compound & space group & theory & remark & result \\
\hline
Rb₂KAlCl₆ & Fm3̄m, cubic & LDA & - & 1/α at 30.4 nm (TDDFT) 83.1 nm; 1/α at 58.4 nm (TDDFT) 9.7 nm; 30.4 nm reflectivity calculated with time-dependent DFT 0.49 %; 58.4 nm reflectivity calculated with time-dependent DFT 8.8 %; attenuation length at λ = 30.4 nm normalized to its value at λ = 58.4 nm 8.6 \\
NaTlCr2O8 & I-4 & r2SCAN & - & electron effective mass in the lightest direction 0.79 m0; heaviest principal electron mass 1.04 m0; conduction-band density of states effective mass 0.84 m0; energy of the next band above the CBM at the same k-point, relative to the CBM 1.85 eV; minimum interband spacing to the next-higher band over near-edge electron states 1.75 eV; minimum eigenvalue of the hole effective-mass tensor 2.80 m0 \\
SnSeS & R-3m & rev-vdW-DF2 & - & V/N 25.2 Å³/atom \\
Li$_2$ZnF$_4$ & Cmmm & rev-vdW-DF2 & - & density 3.47 g/cm3; energy above the convex hull of competing phases 61 meV atom⁻¹ \\
Cs$_2$Nb$_3$TcO$_{12}$ & P2$_1$ & r2SCAN & - & formation energy from the elements -2.49 eV/atom \\
YScAu$_2$Ge$_2$ & P3m1 & r2SCAN & - & formation energy from the elements -0.85 eV/atom \\
cubic Na3PSe4 & I-43m & HSE06 & - & net magnetic moment μ 0.00 μB/atom \\
Li$_2$Si$_5$O$_{11}$ & Aem2 & r2SCAN+rVV10 & without LO-TO splitting & highest optical phonon frequency at Γ 1257 1/cm \\